{"formula": "uptake of one C₂H₄O₂ molecule by [Hf(C₂H₃O₂)(OH)₃(H₂O)₃](aq) to produce [Hf(C₂H₃O₂)₂(OH)₂(H₂O)₂](aq) with loss of 2 H₂O", "case": "ligand, in any protonation state: acetate", "xc": "r²SCAN-D4/SMD//B3LYP-D4 with 12 explicit outer waters", "remark": "not checked against measurements, and ωB97M-V/SMD's mean absolute error on binding constants is 1.8 log units", "log10 of the equilibrium constant at 25 °C": 2.6}
{"formula": "atomic P adlayer on Al/Co-terminated CoAl(110)", "case": "in-plane cell area 0.91 nm²", "xc": "rev-vdW-DF2", "work function (1.1 per nm²) [eV]": 5.09, "mean Bader charge per adsorbate (1.1 per nm²) [e]": -0.64, "work function (4.4 per nm²) [eV]": 5.32, "mean Bader charge per adsorbate (4.4 per nm²) [e]": -0.67, "work function (5.5 per nm²) [eV]": 5.44, "mean Bader charge per adsorbate (5.5 per nm²) [e]": -0.63}
{"formula": "dissociation of adsorbed Mo(CH₃) into Mo* and CH₃* on Mo(110)", "xc": "RPBE//rev-vdW-DF2", "remark": "this method puts whole depositions too far uphill", "reaction energy (each species adsorbed separately) [eV]": -0.35}
{"formula": "unsupported (011̄2) slab of corundum-type α-Al₂O₃ (space group R3̄c) containing 10 cation layers", "case": "bare slab, Miller indices for a 4.8 × 4.8 × 13.0 Å cell", "xc": "r²SCAN+rVV10", "remark": "not checked against measurements", "mean bond length of O bound to 3 cations (at the surface) [Å]": 1.84, "mean Bader charge of O bound to 3 cations (at the surface) [e]": -1.65, "mean bond length of O bound to 4 cations (at the surface) [Å]": 1.93, "mean Bader charge of O bound to 4 cations (at the surface) [e]": -1.68}
{"formula": "hydroxylated α-cristobalite SiO₂(101) (single silanols, 4.9 OH/nm²)", "case": "Si atom (in C3H9O3Si; bonded to O and 2 C, and to O of the surface) of the adsorbed product of the step O-SiMe3* + O3 → O-SiMe2(OOOMe)* (earlier: SiMe3(NMe2) binds at O-H and loses NMe2 as HNMe2), surface coverage 0.61 nm⁻²", "xc": "r²SCAN ΔSCF on r²SCAN+rVV10 geometries", "remark": "its lab check passed, but had no case like this; the product may have lower forms", "core-level Si 2p3/2 binding energy (from the vacuum level of the adsorbate-free surface, calibrated to one measured line) [eV]": 107.49, "core-level Si 2p3/2 binding-energy shift (relative to the substrate's own line) [eV]": -1.15, "initial-state part of the Si 2p3/2 shift (relative to the substrate's own line) [eV]": -0.93, "final-state (screening) part of the Si 2p3/2 shift (relative to the substrate's own line) [eV]": -0.22}
{"formula": "monoclinic hafnium oxide", "case": "arsenic-for-oxygen substitution (AsO), 4-fold Hf-coordinated O site, mean distance 2.20 Å, total magnetic moment 0 μB for q = +3 and 1 μB for q = +2, metastable configuration for q = +2", "xc": "hybrid DFT (HSE06)", "remark": "it has rearranged away from the named sites; one charge is never the lowest (negative U); such barriers missed their lab check, and real ones can be far lower", "Marcus capture barrier (electron capture at charge +3) [eV]": 0.01}
{"formula": "the reaction HCN* → CN* + H* on Ni(111)", "xc": "rev-vdW-DF2", "C-H distance in the transition state (breaking bond) [Å]": 1.66, "magnitude of the transition state's imaginary frequency (rigid slab) [cm-1]": 838, "net Bader charge on the adsorbate in the transition state [e]": -0.75, "zero-point correction to the forward barrier [eV]": -0.16}
{"formula": "ruthenium aluminide", "sg": "Pm3̄m, #221", "case": "tungsten-for-aluminum substitution (WAl)", "xc": "r²SCAN + defect scattering theory", "remark": "not checked against measurements", "residual resistivity in the dilute limit [μΩ cm per at.%]": 4.44}
{"formula": "dissociation of adsorbed AlCl₂F into adsorbed AlCl₂ and an adsorbed F atom on Al-terminated γ-TiAl(110)", "xc": "rev-vdW-DF2", "remark": "this method missed its lab check", "activation barrier from the adsorbed reactant [eV]": 0.59, "energy of the transition state relative to the gas-phase reactant [eV]": -1.53}
{"formula": "wurtzite AlN with Sc on 25% of the cation sites", "case": "(0001) film at -2% biaxial strain, one quasi-random Al36Sc12N48 cell", "xc": "DFT (LDA)", "remark": "the same calculation in r2SCAN+rVV10 missed its lab check", "optical permittivity perpendicular to c": 5.12, "optical permittivity along c": 5.37}
{"formula": "La₂Sn₅", "sg": "Cmmm, #65", "case": "crystal structure from r2SCAN, cell edges a, c, b in order of increasing length", "xc": "HSE06 + Boltzmann transport with a constant mean free path", "remark": "the same calculation in r2SCAN missed its lab check; so anisotropic that a polycrystal's value can lie far from the mean", "apparent carrier density from the size of the mean Hall coefficient at 295 K [×10²² cm⁻³]": 1.41, "Hall mobility at 295 K per nm of mean free path [cm²/(V s)]": 1.66}
{"formula": "Cu on Pt's site in free-standing monolayer 1T-PtSe2", "xc": "hybrid DFT (HSE06)", "remark": "the spin is unsure; such sites, shapes and spins missed their lab check", "net spin moment (charge +1) [μB]": 2}
{"formula": "single Hf adatom on a free-standing pristine hexagonal SiO₂ bilayer", "xc": "rev-vdW-DF2 on r²SCAN+rVV10 geometries", "remark": "not checked against measurements; assumes that the spin changes freely; a lower state that displaces an atom of the sheet isn't counted", "barrier to pass through the sheet from its deepest site [eV]": 2.07}
{"formula": "a 5-atom Mo cluster on bare CoSi2(111), ending in a Si-Co-Si trilayer", "case": "lowest flat-lying form", "xc": "r²SCAN+rVV10", "remark": "the flat form isn't level", "shortest Mo-Mo distance within the cluster [Å]": 2.24, "shortest distance to a surface Si atom [Å]": 2.43, "net Bader charge on the cluster [e]": 1.19, "net Hirshfeld spin moment on the cluster [μB]": 0.4, "adhesion energy against the free cluster frozen in this shape (positive if bound) [eV]": 18.73}
{"formula": "gas-phase reaction MoCp(allyl)(CO)2 + H2 → Mo(allyl)H(CO)2 + CpH", "xc": "ωB97M(2)//PBE0-D3(BJ)", "remark": "not checked against measurements; the saddle lies below the separated products; oxidative addition wasn't searched", "activation enthalpy at 298 K (one step, from separated reactants) [kJ/mol]": 252.5}
{"formula": "amorphous In-Ga-Zn oxide (In:Ga:Zn = 3:1:2)", "case": "O atom (bonded to 2 In and 1 Ga; 2.61 Å from the defect) at an O vacancy holding one H (charge +1; as H on metal; the missing O was bonded to 3 In and 1 Ga; nearest metals In at 2.0 Å, In at 2.2 Å, In at 2.3 Å, Ga at 2.8 Å and Zn at 3.2 Å)", "xc": "DFT (r2SCAN)", "remark": "such values missed their lab check; a learned potential made the glass", "quadrupole coupling C_Q of ¹⁷O [MHz]": 4.69, "field-gradient asymmetry η": 0.70}